Relaxed structures from a DFT study of W on Ge's site in Ge4SeS3 (P-1)

They can include metastable forms and reference structures, such as a clean host or a free molecule. Learned potentials proposed many of the starting structures, and made any amorphous part.

A periodic cell (Ge71S54Se18W, charge +2, atomic moments summing to 1.7 μB), relaxed in r2SCAN+rVV10 with forces of up to 0.11 eV/Å left:
144
Lattice="6.8548 8.5378 -10.6638 6.9353 8.5062 10.6651 10.3842 -8.4173 -10.6642" pbc="T T T"
Se 17.807 0.81 -17.531
Ge 14.574 1.162 -17.358
Ge 13.052 4.768 -14.639
Ge 18.826 4.755 -14.59
Ge 14.42 -0.879 -14.371
Ge 16.485 1.691 -14.35
Se 13.18 2.247 -14.395
Se 14.398 -3.414 -14.279
Se 18.975 2.225 -14.27
S 15.423 5.133 -14.331
S 21.2 5.153 -14.312
S 16.66 -0.575 -13.487
S 12.565 5.086 -12.271
S 11.446 -3.387 -12.212
S 13.612 -0.503 -12.153
S 10.273 2.257 -12.248
S 18.325 5.122 -12.242
S 15.96 2.403 -12.127
Ge 11.259 -0.958 -11.95
Ge 10.176 4.68 -11.967
Ge 15.91 4.809 -11.962
Ge 13.571 1.94 -11.899
Ge 12.505 7.499 -11.91
Ge 18.294 7.534 -11.902
Ge 15.123 -1.479 -9.491
Ge 17.237 1.092 -9.457
Ge 10.489 -7.35 -9.371
Ge 12.855 -4.556 -9.355
Ge 9.311 -1.671 -9.426
Ge 11.594 1.161 -9.359
Ge 8.132 3.983 -9.384
Ge 13.868 4.034 -9.412
Ge 19.723 4 -9.419
Ge 16.218 6.817 -9.369
Ge 10.441 6.783 -9.329
Ge 22.018 6.849 -9.337
S 12.829 -2.086 -9.163
S 17.326 3.465 -9.159
S 11.508 3.576 -9.063
S 19.63 6.418 -9.053
S 16.135 9.223 -9.058
S 21.902 9.269 -9.066
S 10.464 -4.924 -9.034
S 9.227 0.739 -9.032
S 14.918 0.846 -9.015
S 8.065 6.391 -9.015
S 13.835 6.442 -9.033
S 10.334 9.197 -9.037
S 7.58 -4.96 -6.998
Se 9.856 -2.085 -6.96
S 6.379 0.7 -6.989
S 12.127 0.717 -7.001
S 16.789 6.317 -7.038
S 5.204 6.352 -6.965
S 10.973 6.372 -6.974
Se 8.617 3.587 -6.899
Se 14.381 3.635 -6.927
Se 13.201 9.274 -6.908
Se 18.99 9.264 -6.918
Ge 12.36 -1.685 -6.753
Ge 16.913 3.916 -6.752
Ge 9.952 -4.611 -6.675
Ge 6.525 -1.705 -6.705
Ge 8.744 1.063 -6.66
Ge 5.356 3.952 -6.675
Ge 11.123 3.973 -6.692
Ge 7.568 6.703 -6.657
Ge 19.144 6.733 -6.69
Ge 13.335 6.75 -6.664
Ge 9.939 9.605 -6.671
Ge 15.714 9.658 -6.694
Ge 14.462 1.129 -6.607
Ge 8.434 -1.008 -3.965
Ge 10.812 1.892 -3.967
Ge 16.581 1.942 -3.955
Ge 15.407 7.572 -3.991
Ge 17.612 10.36 -3.95
Ge 14.225 13.236 -3.959
Ge 14.192 -0.98 -3.933
Ge 5.017 1.903 -3.927
Ge 13.035 4.671 -3.94
Ge 18.811 4.718 -3.902
Ge 11.809 10.339 -3.898
Se 16.713 -0.591 -3.759
Ge 7.217 4.735 -3.769
Ge 9.535 7.567 -3.779
Se 5.164 -0.632 -3.727
Se 10.947 -0.63 -3.725
Se 15.547 5.05 -3.724
S 17.761 7.953 -3.652
Se 14.333 10.71 -3.721
S 16.597 13.598 -3.655
S 7.367 2.319 -3.602
S 13.176 2.268 -3.647
S 18.946 2.303 -3.636
Se 9.729 5.056 -3.647
S 11.907 7.941 -3.59
S 2.25 -0.643 -1.571
S 8.022 -0.603 -1.589
S 13.812 -0.571 -1.57
S 4.512 2.159 -1.56
S 10.316 2.199 -1.596
S 16.088 2.241 -1.59
S 12.639 5.077 -1.569
S 14.895 7.904 -1.632
S 13.742 13.562 -1.596
S 11.475 10.772 -1.53
Ge 2.123 1.766 -1.283
Ge 7.933 1.798 -1.272
Ge 13.709 1.844 -1.287
S 6.862 4.995 -1.343
Ge 12.538 7.494 -1.264
S 9.178 7.861 -1.343
Ge 11.361 13.192 -1.291
Ge 13.669 15.975 -1.265
Ge 10.291 4.599 -1.192
Ge 16.023 4.656 -1.237
Ge 14.841 10.318 -1.247
Ge 4.45 4.543 -1.143
Ge 9.136 10.329 -1.133
W 7.015 7.241 -0.533
Ge 10.591 6.824 1.202
Ge 5.849 1.067 1.265
Ge 11.66 1.116 1.271
Ge 8.201 3.811 1.264
Ge 14.001 3.956 1.324
Ge 12.844 9.647 1.319
S 8.148 6.321 1.471
S 5.818 3.487 1.61
S 11.614 3.536 1.613
S 13.889 6.385 1.593
S 10.459 9.221 1.606
S 12.702 12.057 1.626
S 7.538 9.13 3.481
S 8.728 3.526 3.633
Se 5.215 6.384 3.582
S 2.967 3.477 3.677
Se 10.95 6.399 3.703
Se 9.778 12.046 3.744
Ge 7.677 6.779 3.887
Ge 9.908 9.522 3.939
Ge 5.332 3.842 3.959
Ge 11.1 3.876 3.967
Ge 9.593 7.466 6.73

A periodic cell (Ge71S54Se18W, atomic moments summing to 1.6 μB), relaxed in r2SCAN+rVV10:
144
Lattice="6.8548 8.5378 -10.6638 6.9353 8.5062 10.6651 10.3842 -8.4173 -10.6642" pbc="T T T"
Se 17.807 0.815 -17.559
Ge 14.564 1.17 -17.384
Ge 13.057 4.77 -14.657
Ge 18.827 4.738 -14.612
Ge 14.439 -0.874 -14.392
Ge 16.503 1.669 -14.385
Se 13.191 2.247 -14.426
S 15.433 5.126 -14.354
S 21.208 5.145 -14.351
S 16.667 -0.577 -13.505
S 10.291 2.254 -12.271
S 12.578 5.076 -12.283
S 18.337 5.111 -12.26
S 11.455 -3.388 -12.246
S 13.613 -0.499 -12.179
S 15.964 2.395 -12.172
Ge 11.262 -0.956 -11.967
Ge 10.187 4.678 -11.991
Ge 15.92 4.795 -11.978
Ge 13.575 1.937 -11.927
Ge 12.514 7.492 -11.939
Ge 18.295 7.52 -11.931
Ge 15.233 -1.413 -9.631
Ge 17.211 0.982 -9.59
Ge 19.666 4.002 -9.458
Ge 10.491 -7.328 -9.397
Ge 12.837 -4.484 -9.404
Ge 9.319 -1.673 -9.435
Ge 11.603 1.164 -9.37
Ge 8.14 3.981 -9.398
Ge 13.876 4.036 -9.425
Ge 16.222 6.813 -9.376
Ge 22.003 6.85 -9.363
Ge 10.451 6.791 -9.345
S 12.798 -2.061 -9.182
S 17.305 3.496 -9.183
S 10.442 -4.906 -9.078
S 9.227 0.745 -9.068
S 14.882 0.881 -9.092
S 11.505 3.587 -9.079
S 8.064 6.396 -9.07
S 13.827 6.447 -9.062
S 19.614 6.432 -9.094
S 10.332 9.208 -9.066
S 16.127 9.233 -9.077
S 21.899 9.276 -9.092
S 7.569 -4.953 -7.015
Se 9.839 -2.077 -6.962
S 6.374 0.706 -7.004
S 12.129 0.726 -7.015
S 16.778 6.348 -7.037
S 5.202 6.354 -6.995
S 10.967 6.386 -6.986
Se 8.603 3.593 -6.907
Se 14.382 3.641 -6.943
Se 13.194 9.282 -6.929
Se 18.978 9.275 -6.939
Ge 12.362 -1.689 -6.808
Ge 16.922 3.929 -6.81
Ge 9.948 -4.607 -6.712
Ge 6.521 -1.7 -6.723
Ge 8.746 1.062 -6.696
Ge 14.478 1.126 -6.68
Ge 5.338 3.95 -6.705
Ge 11.113 3.983 -6.708
Ge 7.58 6.697 -6.707
Ge 19.141 6.74 -6.727
Ge 13.339 6.753 -6.689
Ge 9.939 9.633 -6.699
Ge 15.709 9.662 -6.715
Ge 8.451 -1.015 -3.987
Ge 14.204 -0.988 -3.974
Ge 10.814 1.885 -3.973
Ge 16.582 1.953 -3.973
Ge 13.051 4.666 -3.964
Ge 15.399 7.581 -3.987
Ge 17.621 10.356 -3.975
Ge 14.233 13.237 -3.983
Ge 5.021 1.897 -3.942
Ge 18.852 4.723 -3.93
Ge 11.833 10.332 -3.925
Se 5.189 -0.644 -3.763
Se 10.967 -0.643 -3.759
Se 16.728 -0.59 -3.802
Ge 7.242 4.715 -3.793
Se 15.562 5.051 -3.754
Ge 9.541 7.561 -3.795
Se 14.362 10.707 -3.758
S 13.186 2.259 -3.68
S 18.954 2.303 -3.673
Se 9.76 5.035 -3.684
S 17.761 7.95 -3.68
S 16.61 13.59 -3.687
S 7.38 2.291 -3.625
Se 4.043 5.006 -3.618
S 11.929 7.932 -3.624
Se 8.605 10.632 -3.612
S 2.26 -0.651 -1.609
S 8.037 -0.614 -1.617
S 13.822 -0.585 -1.609
S 4.526 2.131 -1.574
S 10.333 2.194 -1.601
S 16.097 2.237 -1.607
S 12.656 5.065 -1.594
S 14.913 7.904 -1.617
S 11.51 10.757 -1.561
S 13.753 13.559 -1.618
S 6.899 4.973 -1.379
S 9.21 7.844 -1.375
Ge 2.143 1.767 -1.316
Ge 7.944 1.795 -1.294
Ge 13.715 1.833 -1.32
Ge 16.026 4.658 -1.266
Ge 12.541 7.491 -1.294
Ge 14.848 10.323 -1.274
Ge 11.365 13.168 -1.324
Ge 13.676 15.971 -1.303
Ge 10.293 4.604 -1.235
Ge 4.543 4.542 -1.129
Ge 9.152 10.24 -1.122
W 7.024 7.236 -0.516
Ge 5.856 1.068 1.243
Ge 11.656 1.125 1.243
Ge 8.216 3.807 1.23
Ge 10.608 6.812 1.166
Ge 13.996 3.958 1.296
Ge 12.856 9.645 1.296
S 8.175 6.304 1.446
S 5.827 3.487 1.565
S 11.604 3.548 1.583
S 13.882 6.387 1.583
S 10.473 9.214 1.557
S 12.702 12.06 1.597
S 7.524 9.118 3.389
Se 5.229 6.406 3.48
S 2.968 3.505 3.634
S 8.723 3.528 3.609
Se 10.948 6.403 3.679
Se 9.76 12.04 3.707
Ge 5.332 3.88 3.907
Ge 11.098 3.878 3.935
Ge 7.673 6.788 3.856
Ge 9.879 9.514 3.883
Ge 9.615 7.459 6.693

A periodic cell (Ge71S54Se18W, charge -2), relaxed in r2SCAN+rVV10:
144
Lattice="6.8548 8.5378 -10.6638 6.9353 8.5062 10.6651 10.3842 -8.4173 -10.6642" pbc="T T T"
Se 17.791 0.813 -17.541
Ge 14.535 1.179 -17.356
Ge 13.006 4.796 -14.662
Ge 18.781 4.754 -14.609
Ge 14.446 -0.86 -14.404
Ge 16.475 1.646 -14.396
Se 13.146 2.271 -14.437
S 15.377 5.171 -14.36
S 21.163 5.164 -14.353
Se 14.389 -3.402 -14.267
Se 18.951 2.234 -14.258
S 16.676 -0.593 -13.491
S 11.407 -3.369 -12.26
S 10.248 2.274 -12.283
S 12.526 5.1 -12.29
S 18.287 5.142 -12.262
S 13.554 -0.474 -12.224
S 15.921 2.43 -12.212
Ge 11.219 -0.929 -11.989
Ge 10.139 4.694 -12.004
Ge 15.863 4.81 -11.987
Ge 13.544 1.952 -11.937
Ge 12.469 7.518 -11.946
Ge 18.248 7.547 -11.931
Ge 15.378 -1.336 -9.787
Ge 17.162 0.805 -9.744
Ge 10.457 -7.322 -9.377
Ge 12.759 -4.427 -9.393
Ge 9.332 -1.696 -9.387
Ge 11.613 1.138 -9.355
Ge 8.112 3.984 -9.397
Ge 13.883 4.017 -9.408
Ge 19.573 4.05 -9.45
Ge 10.432 6.801 -9.345
Ge 16.247 6.783 -9.329
Ge 21.976 6.858 -9.335
S 12.647 -2.073 -9.158
S 17.26 3.632 -9.165
S 10.363 -4.918 -9.06
S 9.227 0.734 -9.069
S 14.857 0.894 -9.123
S 11.498 3.57 -9.079
S 8.046 6.399 -9.056
S 13.836 6.429 -9.061
S 19.594 6.487 -9.067
S 10.307 9.21 -9.061
S 16.116 9.211 -9.061
S 21.871 9.28 -9.07
S 7.521 -4.949 -6.99
S 6.361 0.7 -7.006
S 12.127 0.714 -7.009
Se 20.114 3.63 -6.957
S 5.191 6.347 -6.973
S 10.957 6.381 -6.995
S 16.748 6.391 -6.977
Se 9.786 -2.07 -6.903
Se 8.59 3.587 -6.916
Se 14.373 3.628 -6.933
Se 13.176 9.275 -6.932
Se 18.955 9.304 -6.916
Ge 12.332 -1.719 -6.828
Ge 16.923 3.952 -6.834
Ge 9.9 -4.601 -6.693
Ge 6.501 -1.709 -6.714
Ge 8.734 1.053 -6.707
Ge 14.5 1.092 -6.725
Ge 5.306 3.936 -6.699
Ge 11.103 3.976 -6.72
Ge 7.572 6.692 -6.686
Ge 13.332 6.745 -6.701
Ge 19.116 6.769 -6.698
Ge 9.922 9.658 -6.696
Ge 15.69 9.66 -6.713
Ge 8.392 -0.97 -3.979
Ge 14.16 -0.971 -3.982
Ge 10.755 1.921 -3.96
Ge 16.534 1.972 -3.973
Ge 12.996 4.691 -3.959
Ge 15.33 7.608 -3.979
Ge 17.575 10.381 -3.99
Ge 14.183 13.258 -3.996
Ge 4.966 1.915 -3.93
Ge 18.822 4.736 -3.944
Ge 11.786 10.354 -3.926
Se 5.134 -0.632 -3.769
Se 10.914 -0.607 -3.751
Se 16.679 -0.574 -3.796
Ge 7.16 4.739 -3.79
Ge 9.488 7.616 -3.789
Se 14.32 10.722 -3.767
S 13.128 2.286 -3.666
S 18.908 2.318 -3.673
Se 9.688 5.077 -3.696
Se 15.503 5.072 -3.748
S 17.694 7.976 -3.695
S 16.561 13.612 -3.699
S 7.321 2.318 -3.625
S 11.884 7.96 -3.626
S 2.211 -0.636 -1.615
S 7.989 -0.586 -1.611
S 13.776 -0.557 -1.61
S 4.471 2.14 -1.565
S 10.266 2.228 -1.593
S 16.044 2.262 -1.599
S 12.599 5.1 -1.593
S 14.865 7.926 -1.608
S 11.48 10.786 -1.561
S 13.709 13.586 -1.62
S 6.882 4.922 -1.362
S 9.244 7.853 -1.356
Ge 2.099 1.784 -1.308
Ge 7.876 1.837 -1.271
Ge 13.664 1.856 -1.308
Ge 10.224 4.646 -1.253
Ge 15.98 4.686 -1.263
Ge 12.475 7.52 -1.272
Ge 14.803 10.341 -1.279
Ge 11.322 13.183 -1.321
Ge 13.628 15.994 -1.301
Ge 4.515 4.577 -1.093
Ge 9.105 10.241 -1.084
W 7.039 7.21 -0.548
Ge 5.84 1.084 1.246
Ge 8.226 3.789 1.218
Ge 10.612 6.777 1.158
Ge 11.627 1.131 1.262
Ge 13.968 3.967 1.319
S 8.2 6.266 1.344
Ge 12.826 9.638 1.299
S 10.464 9.203 1.542
S 5.811 3.48 1.554
S 11.569 3.559 1.587
S 13.881 6.384 1.601
S 12.679 12.062 1.599
S 7.503 9.084 3.317
Se 5.222 6.421 3.404
S 2.934 3.524 3.635
S 8.697 3.524 3.608
Se 10.924 6.414 3.681
Ge 7.67 6.76 3.763
Ge 5.305 3.928 3.884
Ge 11.063 3.889 3.94
Ge 9.818 9.503 3.854
Ge 9.556 7.481 6.673

A periodic cell (Ge71S54Se18W, charge -1, atomic moments summing to 0.8 μB), relaxed in r2SCAN+rVV10:
144
Lattice="6.8548 8.5378 -10.6638 6.9353 8.5062 10.6651 10.3842 -8.4173 -10.6642" pbc="T T T"
Ge 14.574 1.168 -17.379
Ge 13.049 4.775 -14.67
Ge 18.823 4.739 -14.623
Ge 14.48 -0.872 -14.399
Ge 16.508 1.635 -14.391
Se 13.189 2.25 -14.436
S 15.422 5.141 -14.373
S 21.204 5.141 -14.357
S 11.451 -3.385 -12.259
S 10.291 2.259 -12.285
S 12.572 5.081 -12.297
S 18.327 5.118 -12.274
S 13.61 -0.503 -12.205
S 15.966 2.406 -12.2
Ge 11.263 -0.95 -11.983
Ge 10.183 4.682 -12.01
Ge 15.907 4.798 -12
Ge 12.508 7.497 -11.953
Ge 13.586 1.932 -11.939
Ge 18.283 7.524 -11.939
Ge 15.336 -1.348 -9.713
Ge 17.168 0.858 -9.683
Ge 19.632 4.008 -9.458
Ge 10.492 -7.331 -9.392
Ge 12.828 -4.462 -9.409
Ge 9.342 -1.689 -9.424
Ge 11.624 1.146 -9.368
Ge 8.142 3.973 -9.402
Ge 13.898 4.019 -9.421
Ge 16.256 6.783 -9.358
Ge 22.001 6.845 -9.357
Ge 10.457 6.788 -9.35
S 12.765 -2.074 -9.183
S 17.301 3.536 -9.188
S 10.426 -4.915 -9.074
S 9.245 0.733 -9.076
S 14.876 0.888 -9.096
S 11.52 3.574 -9.089
S 8.068 6.389 -9.065
S 13.85 6.43 -9.065
S 19.616 6.449 -9.087
S 10.337 9.202 -9.064
S 16.141 9.205 -9.075
S 21.9 9.27 -9.089
S 7.569 -4.956 -7.011
Se 9.841 -2.08 -6.95
S 6.39 0.693 -7.011
S 12.143 0.714 -7.017
S 5.213 6.345 -6.992
S 10.979 6.38 -6.994
S 16.786 6.35 -7.015
Se 8.615 3.587 -6.915
Se 14.394 3.629 -6.942
Se 7.439 9.234 -6.89
Se 13.205 9.273 -6.931
Se 18.99 9.276 -6.931
Ge 12.377 -1.712 -6.837
Ge 16.946 3.917 -6.844
Ge 9.948 -4.607 -6.709
Ge 6.535 -1.715 -6.733
Ge 8.76 1.053 -6.707
Ge 14.498 1.107 -6.681
Ge 5.334 3.936 -6.707
Ge 11.126 3.975 -6.727
Ge 7.591 6.696 -6.701
Ge 13.353 6.744 -6.701
Ge 19.149 6.738 -6.717
Ge 9.953 9.647 -6.701
Ge 15.72 9.654 -6.721
Ge 8.438 -0.997 -3.99
Ge 14.2 -0.992 -3.977
Ge 10.799 1.895 -3.972
Ge 16.575 1.947 -3.976
Ge 13.04 4.666 -3.965
Ge 15.389 7.581 -3.994
Ge 17.619 10.359 -3.99
Ge 14.221 13.242 -3.993
Ge 5.008 1.897 -3.945
Ge 18.847 4.721 -3.944
Ge 11.827 10.334 -3.929
Se 5.176 -0.646 -3.773
Se 10.957 -0.631 -3.763
Se 16.718 -0.596 -3.786
Ge 7.218 4.723 -3.784
Se 15.549 5.049 -3.756
Ge 9.527 7.584 -3.787
Se 14.355 10.708 -3.766
S 13.174 2.259 -3.677
S 18.947 2.301 -3.679
Se 9.741 5.053 -3.687
S 17.751 7.952 -3.694
S 16.599 13.597 -3.703
S 7.365 2.294 -3.632
Se 4.04 5.001 -3.628
S 11.926 7.936 -3.628
Se 8.605 10.636 -3.617
S 6.331 7.804 -2.84
S 2.254 -0.647 -1.612
S 8.03 -0.609 -1.622
S 13.813 -0.577 -1.611
S 4.517 2.131 -1.577
S 10.317 2.202 -1.602
S 16.087 2.245 -1.608
S 12.648 5.075 -1.599
S 14.915 7.906 -1.624
S 11.511 10.764 -1.565
S 13.748 13.564 -1.619
S 6.894 4.944 -1.369
S 9.24 7.849 -1.363
Ge 2.137 1.771 -1.317
Ge 7.925 1.805 -1.296
Ge 13.705 1.84 -1.315
Ge 16.022 4.668 -1.269
Ge 12.537 7.501 -1.294
Ge 14.85 10.323 -1.286
Ge 11.36 13.17 -1.326
Ge 13.672 15.974 -1.293
Ge 10.279 4.616 -1.243
Ge 4.53 4.55 -1.134
Ge 9.145 10.246 -1.12
W 7.051 7.218 -0.489
Ge 5.865 1.072 1.246
Ge 8.236 3.791 1.218
Ge 10.62 6.789 1.153
Ge 11.661 1.115 1.254
Ge 14.001 3.952 1.3
Ge 12.851 9.637 1.297
S 8.211 6.265 1.41
S 5.835 3.478 1.563
S 11.609 3.541 1.579
S 13.9 6.378 1.577
S 10.48 9.203 1.553
S 12.705 12.057 1.595
S 7.532 9.084 3.359
Se 5.253 6.413 3.452
S 2.971 3.515 3.63
S 8.736 3.517 3.6
Se 10.962 6.395 3.668
Se 9.757 12.031 3.704
Ge 7.691 6.77 3.835
Ge 5.339 3.907 3.902
Ge 11.105 3.874 3.933
Ge 9.858 9.495 3.877
Ge 9.597 7.467 6.679

A periodic cell (Ge71S54Se18W, charge +1, atomic moments summing to 2.4 μB), relaxed in r2SCAN+rVV10:
144
Lattice="6.8548 8.5378 -10.6638 6.9353 8.5062 10.6651 10.3842 -8.4173 -10.6642" pbc="T T T"
Se 17.805 0.805 -17.552
Ge 14.562 1.167 -17.374
Ge 18.832 4.747 -14.608
Ge 13.061 4.758 -14.649
Ge 14.428 -0.882 -14.402
Ge 16.495 1.677 -14.396
Se 13.196 2.232 -14.422
S 15.439 5.115 -14.355
S 21.212 5.137 -14.342
S 16.671 -0.584 -13.539
S 10.293 2.236 -12.265
S 12.582 5.066 -12.274
S 18.338 5.099 -12.256
S 11.46 -3.403 -12.243
S 13.625 -0.522 -12.175
S 15.978 2.38 -12.168
Ge 11.265 -0.969 -11.974
Ge 10.189 4.662 -11.986
Ge 15.92 4.785 -11.984
Ge 13.585 1.919 -11.925
Ge 12.518 7.48 -11.929
Ge 18.298 7.51 -11.925
Ge 9.307 -1.668 -9.451
Ge 15.126 -1.477 -9.533
Ge 17.239 1.09 -9.492
Ge 10.489 -7.348 -9.391
Ge 12.852 -4.553 -9.388
Ge 11.595 1.164 -9.375
Ge 8.138 3.981 -9.395
Ge 13.865 4.033 -9.432
Ge 19.724 3.996 -9.442
Ge 16.212 6.813 -9.386
Ge 22.016 6.849 -9.351
Ge 10.447 6.783 -9.343
S 12.83 -2.083 -9.186
S 17.322 3.464 -9.181
S 10.458 -4.921 -9.074
S 9.224 0.747 -9.067
S 14.919 0.843 -9.051
S 11.5 3.582 -9.074
S 8.062 6.392 -9.061
S 13.821 6.438 -9.062
S 19.625 6.416 -9.088
S 10.327 9.201 -9.061
S 16.124 9.224 -9.072
S 21.896 9.273 -9.083
S 7.577 -4.954 -7.01
Se 9.854 -2.087 -6.978
S 6.372 0.704 -7.001
S 12.133 0.721 -7.01
S 5.203 6.35 -6.982
S 16.783 6.32 -7.046
S 10.963 6.38 -6.982
Se 8.603 3.586 -6.905
Se 14.381 3.63 -6.944
Se 13.192 9.271 -6.926
Se 18.977 9.261 -6.933
Ge 12.358 -1.68 -6.77
Ge 16.909 3.918 -6.766
Ge 9.957 -4.616 -6.705
Ge 6.515 -1.702 -6.72
Ge 8.744 1.057 -6.69
Ge 5.346 3.948 -6.695
Ge 11.109 3.979 -6.7
Ge 7.578 6.692 -6.698
Ge 13.334 6.744 -6.686
Ge 19.144 6.725 -6.719
Ge 9.935 9.613 -6.694
Ge 15.704 9.661 -6.709
Ge 14.472 1.123 -6.636
Ge 8.458 -1.023 -3.983
Ge 14.212 -0.995 -3.958
Ge 10.817 1.881 -3.965
Ge 16.584 1.933 -3.962
Ge 13.053 4.652 -3.96
Ge 15.408 7.561 -3.988
Ge 17.625 10.34 -3.972
Ge 14.237 13.222 -3.973
Ge 5.032 1.885 -3.947
Ge 18.838 4.703 -3.927
Ge 11.834 10.315 -3.93
Se 5.192 -0.652 -3.753
Se 10.971 -0.647 -3.754
Se 16.731 -0.605 -3.789
Ge 7.247 4.704 -3.809
Se 15.565 5.034 -3.751
Ge 9.548 7.551 -3.812
S 13.19 2.246 -3.674
S 18.957 2.286 -3.667
Se 9.755 5.034 -3.672
S 17.772 7.932 -3.682
Se 14.357 10.692 -3.748
S 16.615 13.576 -3.681
S 7.387 2.285 -3.618
Se 4.039 4.995 -3.649
S 11.929 7.916 -3.617
Se 8.601 10.631 -3.639
S 2.266 -0.661 -1.602
S 8.041 -0.624 -1.611
S 13.825 -0.594 -1.598
S 4.529 2.143 -1.573
S 10.338 2.185 -1.59
S 16.102 2.225 -1.598
S 12.659 5.052 -1.587
S 14.918 7.889 -1.617
S 11.487 10.743 -1.559
S 13.75 13.543 -1.609
S 6.877 4.975 -1.379
S 9.194 7.852 -1.373
Ge 2.137 1.752 -1.312
Ge 7.951 1.78 -1.284
Ge 13.718 1.825 -1.311
Ge 16.028 4.644 -1.258
Ge 12.552 7.474 -1.284
Ge 14.853 10.308 -1.264
Ge 11.365 13.167 -1.318
Ge 13.68 15.957 -1.291
Ge 4.471 4.531 -1.177
Ge 10.301 4.59 -1.217
Ge 9.136 10.302 -1.167
W 7.017 7.232 -0.556
Ge 5.849 1.063 1.247
Ge 8.199 3.807 1.235
Ge 10.597 6.827 1.166
Ge 11.658 1.116 1.251
Ge 13.996 3.953 1.304
Ge 12.847 9.648 1.301
S 8.151 6.318 1.446
S 5.814 3.485 1.577
S 11.606 3.538 1.584
S 13.882 6.386 1.586
S 10.46 9.222 1.572
S 12.698 12.06 1.603
S 7.541 9.124 3.45
Se 5.224 6.382 3.543
S 2.972 3.488 3.648
S 8.72 3.527 3.61
Se 10.944 6.399 3.678
Se 9.767 12.034 3.722
Ge 5.342 3.842 3.929
Ge 11.096 3.874 3.936
Ge 7.683 6.775 3.858
Ge 9.914 9.509 3.912
Ge 9.619 7.445 6.702

A periodic cell (Ge31S24Se8W, charge +2, net moment 2 μB), relaxed in HSE06:
64
Lattice="2.3529 -11.3034 -0.0003 -11.5463 -0.0593 -0.0006 -3.515 2.8268 -10.6645" pbc="T T T"
Ge -6.841 -7.247 -9.551
Ge -4.71 -4.667 -9.525
Ge -13.739 -1.866 -9.454
Ge -8.072 -1.784 -9.467
Ge -5.724 0.933 -9.499
Ge -12.577 -7.419 -9.438
Ge -10.297 -4.618 -9.38
Ge -11.401 0.981 -9.425
S -9.137 -7.852 -9.211
S -3.482 -7.867 -9.234
S -4.603 -2.31 -9.222
S -13.8 0.572 -9.159
S -12.67 -5.035 -9.056
S -7.025 -4.922 -9.099
S -10.43 -2.211 -9.094
S -8.103 0.63 -9.134
S -4.059 -5.018 -7.257
S -5.132 0.591 -7.157
Se -6.378 -7.775 -7.138
S -10.926 0.615 -7.062
Se -0.558 -7.815 -6.997
S -9.789 -5.056 -7.035
Se -7.544 -2.115 -6.976
Se -1.775 -2.127 -6.952
Ge -9.576 -7.448 -6.802
Ge -3.924 -7.343 -6.774
Ge -5.018 -1.808 -6.817
Ge -8.559 0.989 -6.785
Ge -2.768 0.952 -6.828
Ge -1.696 -4.651 -6.735
Ge -7.439 -4.629 -6.675
Ge -10.794 -1.789 -6.735
Ge -7.767 -6.734 -3.974
Ge -11.102 -3.93 -3.97
Ge -5.35 -3.801 -3.979
Ge -8.845 -1.1 -3.968
Ge -3.074 -1.03 -3.875
Ge -9.945 -9.627 -3.849
Ge -3.957 -9.505 -3.766
Se -5.238 -6.348 -3.824
S -7.62 -9.143 -3.671
Ge -1.914 -6.918 -3.735
Se -10.966 -6.482 -3.68
S -8.728 -3.509 -3.696
S -2.973 -3.436 -3.669
Se -12.086 -0.809 -3.724
Se -6.308 -0.715 -3.697
S -1.746 -9.171 -2.812
S -4.751 -9.102 -1.56
S -8.076 -6.293 -1.607
S -5.812 -3.506 -1.612
S -0.02 -3.538 -1.611
S -9.223 -0.692 -1.605
S -2.42 -6.204 -1.531
S 1.202 -9.134 -1.4
S -3.406 -0.7 -1.431
Ge -7.073 -9.577 -1.311
Ge -4.808 -6.655 -1.325
Ge -8.203 -3.871 -1.348
Ge -2.445 -3.815 -1.33
Ge -10.411 -6.678 -1.204
Ge -11.556 -1.201 -1.229
Ge -5.833 -1.12 -1.217
W -0.864 -9.749 -0.652

A periodic cell (Ge31S24Se8W, charge +1, net moment 3 μB), relaxed in HSE06:
64
Lattice="2.3529 -11.3034 -0.0003 -11.5463 -0.0593 -0.0006 -3.515 2.8268 -10.6645" pbc="T T T"
Ge -12.53 -7.43 -9.53
Ge -6.806 -7.234 -9.537
Ge -4.71 -4.678 -9.498
Ge -13.729 -1.88 -9.466
Ge -8.062 -1.779 -9.462
Ge -5.703 0.941 -9.494
Ge -10.29 -4.613 -9.387
Ge -11.381 0.968 -9.43
S -9.078 -7.861 -9.212
S -3.406 -7.866 -9.231
S -4.598 -2.322 -9.212
S -13.783 0.557 -9.157
S -12.658 -5.04 -9.083
S -7.027 -4.919 -9.064
S -10.422 -2.204 -9.09
S -8.087 0.631 -9.119
S -4.028 -5.045 -7.247
S -5.11 0.587 -7.152
Se -6.324 -7.779 -7.139
S -10.914 0.62 -7.064
Se -0.517 -7.828 -7.039
S -9.796 -5.052 -7.036
Se -7.538 -2.112 -6.968
Se -1.765 -2.142 -6.957
Ge -9.557 -7.454 -6.802
Ge -3.855 -7.389 -6.816
Ge -1.663 -4.671 -6.758
Ge -5.005 -1.809 -6.809
Ge -2.737 0.948 -6.826
Ge -8.545 0.986 -6.773
Ge -10.792 -1.782 -6.729
Ge -7.455 -4.625 -6.648
Ge -7.767 -6.737 -3.954
Ge -11.124 -3.908 -3.96
Ge -5.358 -3.807 -3.965
Ge -8.856 -1.083 -3.955
Ge -10.034 -9.534 -3.834
Ge -3.934 -9.471 -3.775
Ge -1.909 -6.941 -3.761
Se -5.24 -6.345 -3.814
Ge -3.107 -1.015 -3.85
Se -10.967 -6.45 -3.692
S -8.747 -3.498 -3.685
S -2.987 -3.432 -3.655
Se -12.134 -0.753 -3.719
Se -6.326 -0.703 -3.694
S -7.659 -9.126 -3.642
S -1.716 -9.184 -2.899
S -4.75 -9.096 -1.57
S -8.093 -6.306 -1.596
S -5.834 -3.519 -1.604
S -0.042 -3.503 -1.61
S -9.254 -0.674 -1.606
S -2.409 -6.223 -1.544
S 1.179 -9.146 -1.411
S -3.457 -0.723 -1.419
Ge -7.088 -9.554 -1.31
Ge -4.797 -6.662 -1.329
Ge -8.223 -3.893 -1.342
Ge -2.459 -3.83 -1.327
Ge -11.601 -1.158 -1.258
Ge -10.445 -6.769 -1.219
Ge -5.851 -1.122 -1.226
W -1.006 -9.759 -0.577
